DFT results

compound	space group	case	theory	remark	result
a-Al₂O₃ with a surface OH coverage of 7.2 per nm²	-	reaction O-H* + SiH3Cl → O-SiH3* + HCl, in-plane cell area 1.11 nm²	r2SCAN+rVV10	not checked against measurements; one patch of a glass that a learned potential made; other bonds change too; the slab has a lower form	reaction energy with the products still adsorbed, referenced to the separated reactants -0.69 eV; overall reaction energy, separated reactants to separated products -0.44 eV; desorption energy of the gaseous by-product 0.24 eV
W(110) with a terrace Cl density of 5.3 per nm²	-	etch step *WCl4 + *Cl → WCl5(g) (the W is an adatom, and takes Cl from the terrace), 1.13 nm² slab cell	transition-state theory on r2SCAN+rVV10	not checked against measurements; a higher saddle may lie on the way; the products lie above the transition state	log10 of the rate constant of the barrier-crossing step at 25 °C, with k in s⁻¹ 2.6; log10 of the rate constant of the barrier-crossing step at 250 °C, with k in s⁻¹ 6.9; log10 of the rate constant of the barrier-crossing step at 600 °C, with k in s⁻¹ 9.2
[Hf(C₆H₄O₂)(OH)₄]²⁻(aq)	-	octahedral, singlet, ligand bound by 2 phenolic O; ligand, in any protonation state: catecholate	ωB97M-V/SMD//B3LYP-D4 with no outer waters	-	Wiberg bond order from Hf to the ligand's phenolic O 0.50; lowest Hf–hydroxide bond order (Wiberg) 0.65; highest Wiberg bond index (WBI) between Hf and a hydroxide ligand 0.70
the gas-phase protolysis Ni(CH2CHCH2)2 + N2H4 → Ni(CH2CHCH2)(NH2NH) + CH3CHCH2	-	-	ωB97X-D3(BJ)	-	entropy of activation at 298 K with respect to the free reactants (singlet channel, 1 bar standard state) -153.8 J/(mol K); ZPVE term in the enthalpy barrier for the singlet channel with respect to infinitely separated reactants -8.4 kJ/mol
the aqueous cleavage of the Si-N bond of Si(OH)3-N(CH3)2 (a cluster model of SiCN) by acid hydrolysis with H3O⁺	-	3 further explicit waters, etchant at 1 mol/L, an alternative to the lowest path found, associative path	ωB97M-V/C-PCM//B3LYP-D4	this method missed its lab check; ωB97M-V's Si-N barriers are far below those from measured etch rates	overall free-energy barrier ΔG‡ (25 °C, largest climb from the reactants or any earlier minimum) 45.8 kJ/mol
gaseous SiMe2(SMe)	-	name: (methanethiolato)dimethylsilicon	ωB97M-V//ωB97X-D3(BJ)	not checked against measurements	VIE 6.98 eV; adiabatic ionization potential 5.90 eV; E(neutral) − E(anion) with both at the neutral equilibrium geometry 0.64 eV; EA_ad 1.38 eV; E(neutral) − E(anion) at the anion's equilibrium geometry 2.04 eV
gas-phase dissociation MoCp(CO)2(NO)⁻ → Mo(CO)2(NO) + Cp⁻	-	-	ωB97M-V//ωB97X-D3(BJ)	not checked against measurements; the double hybrid and the other functionals disagree	0 K dissociation energy 4.19 eV
near-interface Si dangling bond with two Si and one Ge back-bonds at SiO₂ on Si-strained Si₀.₇₅Ge₀.₂₅(110)	-	0.9 Å from interface 2 on the Si₀.₇₅Ge₀.₂₅ side	HSE06 hybrid DFT	one site in one model; this method failed its lab check on Si and SiC	(0/-1) charge transition level above the VBM of Si₀.₇₅Ge₀.₂₅ 0.89 eV
Mn in place of Si at the (011) twin boundary in C54-phase TiSi₂	-	3.53 solute atoms per square nanometre, a-axis shortest, c-axis longest	r2SCAN + Landauer transport	this method missed its lab check on pure metals' clean boundaries; what a magnetic solute adds depends strongly on the functional; the functionals differ on the solute's moment; may not be converged	solute-induced increase in specific grain boundary resistance 0.89 fΩ m²; specific resistance 1.72 fΩ m²; 1 − T̄ (T̄ = mean electron transmission probability) 51.2 %; areal Landauer conductance 0.2984 ×10¹⁵ S/m²
WC-type TaN	-	vacancy-assisted diffusion of substitutional indium on tantalum sites, path: the lowest for long-range travel within one plane	RPBE	a rival form or path lies close; not checked against measurements	lowest principal value of the migration dipole tensor, P_saddle − ⟨P_ground⟩ with the ground state averaged over its orientations (positive when it dilates the lattice) -3.2 eV; intermediate principal value of the saddle-point elastic dipole tensor relative to the orientation-averaged ground state (positive = expansive) 2.5 eV; largest principal value of the saddle-point elastic dipole tensor relative to the orientationally averaged ground-state dipole tensor (positive for lattice expansion) 12.5 eV
bare NiSi(010), in the setting Pnma, whose b is the shortest axis	-	C atom (bonded to 2 H, C and Ga; one of 2 alike) of intact adsorbed GaEt3, coverage 0.89 per nm²	PBEsol ΔSCF on r2SCAN+rVV10 geometries	not checked against measurements; the thin slab distorts; the surface is metastable, as it has a lower form; partly dissociated, with a bond stretched by over 18%; at best metastable, as a reacted form is lower	core-level C 1s binding-energy shift (relative to C bonded to 2 H, C and Ga in gaseous GaEt3, after adding the adsorbate-free surface's work function) -1.35 eV
the reaction ScCpCl* → Sc(Cp)* + Cl* on Al/Sc-terminated Al3Sc(111)	-	-	harmonic transition-state theory on rev-vdW-DF2	this method missed its lab check on barriers; the saddle has no imaginary mode on a rigid slab	log10 kf(200 °C) in s⁻¹ 4.9; log10 kf(300 °C) in s⁻¹ 6.2; log10 kf(400 °C) in s⁻¹ 7.1; lg(k_rev/s⁻¹) at 300 °C, site-normalised, unit coverages 12.2
gas-phase reaction Zr(SiH3)Cl3 → ZrCl3 + SiH3	-	-	a collision-limit estimate on r2SCAN-D4//PBE0-D3(BJ)	not checked against measurements	log10 of the upper-bound first-order rate constant (s⁻¹) in the high-pressure limit at 200 °C -6.0; log10 of the upper-bound first-order rate constant (s⁻¹) in the high-pressure limit at 300 °C -1.9; log10 of the upper-bound first-order rate constant (s⁻¹) in the high-pressure limit at 400 °C 1.1
NH₂/NH-terminated a-Si₃N₄ (4.3 NH₂ nm⁻², 4.3 NH nm⁻²)	-	C atom (in C6H10; bonded to 2 C, and to Si of the surface) of reacted 3-hexyne (inserted into a surface Si-N bond), surface coverage 0.86 nm⁻²	r2SCAN ΔSCF on r2SCAN+rVV10 geometries	not checked against measurements; one small patch, and a learned potential made the glass; the surface is metastable, as it has a lower form; other products may be lower	core-level C 1s binding-energy shift (relative to C bonded to 2 C in gaseous hexyne) -2.85 eV; initial-state part of the C 1s shift (relative to C bonded to 2 C in gaseous hexyne) -0.98 eV; final-state (screening) part of the C 1s shift (relative to C bonded to 2 C in gaseous hexyne) -1.87 eV
low-density a-InGaZnO₄ model with ρ = 5.53 g·cm⁻³	-	In atom (neighbours O at 2.06, 2.19, 2.27 and 2.30 Å; nearest metal In at 3.19 Å; 2.27 Å from the defect) with the most spin in its sphere at an O vacancy (charge +1; the missing O was bonded to 1 In, 1 Ga and 1 Zn; nearest metals In at 2.3 Å, Zn at 2.3 Å, Ga at 2.6 Å, Zn at 3.2 Å and Zn at 3.4 Å)	r2SCAN meta-GGA	a learned potential made the glass; it may ionize in a larger cell	s contribution to the local spin moment in the PAW sphere 0.165 electrons; atomic p spin population (PAW sphere) 0.080 electrons; atomic d spin population ρd within the PAW radius -0.005 electrons
aqueous cleavage of the Sn-O bond of Sn(OH)3-OIn(OH)2(H2O) (a cluster model of an oxide of In, Ga, Zn or Sn, such as IGZO or ITO) by oxalic acid	-	microsolvated by 3 extra waters, 1 mol/L etchant, metal binds the entering ligand first	ωB97M-V/C-PCM//B3LYP-D4	this method missed its lab check; the metal has fewer neighbors than in many solids, so may react far more easily than its film; the metal may hold too few waters; ωB97M-V's barriers on metals are below measured ones; forms with a further bridge, which can be much lower, were left out	overall free-energy barrier ΔG‡ (25 °C, largest climb from the reactants or any earlier minimum) 74.9 kJ/mol; log₁₀(k_TST/s⁻¹) per bond (25 °C, [etchant] = 1 M) -0.3
gallium nitride (GaN)	-	Asᵢ diffusion, path: the lowest for long-range travel within one plane, charge +3	DD-r2SCAN	not checked against measurements	E_mig 1.14 eV
gaseous C8H10 (SMILES CC(C)C1=CC=C[C]1)	-	-	ωB97M-V//ωB97X-D3(BJ)	not checked against measurements	IP_ad (cation rearranges during geometry optimization) 7.17 eV
cyclohexene adsorbed on bare Cu(111)	-	not dissociated, surface concentration 1.14E14 cm-2	r2SCAN+rVV10	this method missed its lab check	adsorption energy E_ads (negative = exothermic) -0.80 eV
PdBi intermetallic	P6₃/mmc	-	LAK	not checked against measurements	total Fermi surface area, summed over both spins 29.2 Å⁻²; ⟨vF⟩ 10.8 ×10⁵ m/s; electronic density of states at the Fermi energy, N(EF) 0.397 states/(eV atom)
SiO₂(101) (α-cristobalite, single SiOH: 4.9 nm⁻²)	-	C atom (in a molecule with no bond to the surface; bonded to 3 H and C; one of 3 alike) of intact adsorbed (3-aminopropyl)triethoxysilane, surface coverage 0.61 nm⁻²	r2SCAN ΔSCF on r2SCAN+rVV10 geometries	not checked against measurements	core-level C 1s binding-energy shift (relative to C bonded to 3 H and C in gaseous APTES) -0.07 eV; initial-state part of the C 1s shift (relative to C bonded to 3 H and C in gaseous APTES) 0.62 eV; final-state (screening) part of the C 1s shift (relative to C bonded to 3 H and C in gaseous APTES) -0.69 eV
clean Mo(110) surface	-	reaction Mo(NMe2)4 → C8H23MoN4* + H* (by C-H scission; Mo(NMe2)4 = tetrakis(dimethylamido)molybdenum) at a full inhibitor layer of acetic acid (bound by AcOH → C2H3O* + O* + ½ H2; 3.9 per nm²), in-plane cell area 1.54 nm², pressure of the gas 10 Pa	transition-state theory on r2SCAN+rVV10	not checked against measurements; a product has no bond to the surface, and might desorb; an unconfirmed saddle; assumes that the H is carried off; the adsorbed precursor is ionized, so this holds only at about one per cell; with estimated vibrations	lg(r_net / s⁻¹) per site, competing pathways excluded, T = 150 °C -5.5; lg(r_net / s⁻¹) per site, competing pathways excluded, T = 250 °C -5.5; lg(r_net / s⁻¹) per site, competing pathways excluded, T = 350 °C -5.4
gallium arsenide (GaAs)	-	N(As), charge state q = 0	HSE06 hybrid DFT	-	N self-force constant (same in all directions) 11.7 eV/Å²
p(2×2)-O/Ir(111) (0.25 ML, fcc hollow)	-	surface Ir atom (bonded to 9 Ir, and to F of the adsorbate; 1.2 Å below the adsorbate-free surface's top heavy atom; one of 3 alike) beside reacted ClF3 (split into Cl (on Ir) and 3 × F (on Ir)), surface coverage 0.98 nm⁻²	r2SCAN ΔSCF on r2SCAN+rVV10 geometries	its lab check passed, but had no case like this; other products may be lower	Ir 4f7/2 binding energy (referenced to the Fermi level, calibrated to one measured line) 60.80 eV; binding energy offset of the iridium 4f7/2 photoemission peak from the substrate's own peak -0.01 eV; initial-state contribution to the substrate-referenced iridium 4f7/2 binding-energy shift -0.04 eV; relaxation contribution to the Ir 4f7/2 chemical shift with respect to the substrate peak 0.03 eV
Al(EtCp)Cl2 adsorbed on Al/Ni-terminated NiAl(110)	-	-	detailed balance with unit sticking on r2SCAN+rVV10//rev-vdW-DF2	the same calculation in rev-vdW-DF2 missed its lab check on binding energies	log10 of the rate constant for desorption in s⁻¹ at 200 °C -0.7; log10 of the rate constant for desorption in s⁻¹ at 300 °C 2.4; log10 of the rate constant for desorption in s⁻¹ at 400 °C 4.6
amorphous multicomponent oxide with In, Ga and Zn cations in a mole ratio of 10:1:1	-	O atom (bonded to 3 In and 1 Zn; to 2 In and 1 Zn without the defect; 3.29 Å from the defect) at an O vacancy holding one H (charge +1; as H on metal; the missing O was bonded to 3 In and 1 Zn; nearest metals In at 2.1 Å, In at 2.2 Å, Zn at 2.4 Å, In at 2.8 Å and In at 3.4 Å)	HSE06 on r2SCAN geometries	such values missed their lab check; a learned potential made the glass	¹⁷O NMR quadrupolar coupling parameter C_Q 3.33 MHz
near-interface Si dangling bond backed by three O, SiO₂ on Si(110)	-	4.3 Å into the amorphous SiO2 from interface 2, total charge 0, reaction: Si• + HF → Si-F + H	r2SCAN meta-GGA	one path at one site in one model; the released atom ends up bonded, not free; may include a change elsewhere in the stack; the reactants have a lower arrangement; only H's modes are counted, with one too many at the saddle; not checked against measurements	change in forward barrier height due to zero-point energy, for hydrogen -0.032 eV; zero-point vibrational energy (ZPVE) correction to the forward barrier height, deuterium case -0.023 eV; zero-point energy correction to the reverse barrier for hydrogen -0.039 eV; zero-point vibrational energy correction to the reverse activation barrier, deuterium isotope -0.028 eV; reaction ZPE change, products minus reactants, with ¹H 0.007 eV; ZPE(final state) − ZPE(initial state), D isotope 0.005 eV
fourth transition state in the aqueous cleavage of the Si-N bond of Si(NH2)3-NHSiF3 (a cluster model of silicon nitride) by water (helped by H3PO4)	-	3 further explicit waters, etchant at 1 mol/L, associative path; at this point: H transfer	B3LYP-D4/C-PCM	-	interatomic distance r(Si-N) for the bond to the departing group 1.943 Å; imaginary-mode frequency νi (magnitude) 770 cm^-1
dissociation of adsorbed Al(CH₃)₃Cl into Al(CH₃)₃* and Cl* on Al-terminated RuAl(100)	-	-	rev-vdW-DF2	this method missed its lab check; an adsorbate has partly split	activation energy from the adsorbed reactant 0.04 eV
reaction VO₂(OH)(g) + e⁻ → VO(OH)⁺(g) + O⁻(g) + e⁻	-	-	ωB97M-V//ωB97X-D3(BJ)	not checked against measurements; unsure, as CCSD(T) disagrees	thermodynamic energy threshold E_thr at 0 K 11.95 eV
gas-phase dissociative ionization e⁻ + HfI(NMe2)3 → HfI(NMe2)2 + NMe2⁺ + 2 e⁻	-	-	ωB97M-V//ωB97X-D3(BJ)	not checked against measurements; a ground state's spin is unsure; the ion is taken intact, though it has a lower isomer	thermodynamic energy threshold E_thr at 0 K 13.12 eV
gas-phase reaction BH2F → BH2 + F	-	-	PBE0-D3(BJ)	-	B-F bond length to the leaving ligand in the reactant 1.317 Å; Σ(Wiberg-Mayer bond orders) to the leaving ligand 1.07; relaxed force constant of the bond that breaks 700 N/m; total Bader charge of the departing ligand in the reactant complex -0.83 e; non-ZPE-corrected dissociation energy to fragments in their unrelaxed geometries 709 kJ/mol